DFT results

crystal  space group  functional  bulk modulus [GPa]
Se3S  C2  r2SCAN+rVV10  20
hexagonal Nb2TaN3  P63/mmc  r²SCAN  342
tetragonal Th2Ca2AsSe3  I4/mmm  r2SCAN+rVV10  82
rhombohedral Be4Au3Cu  R3  r²SCAN  155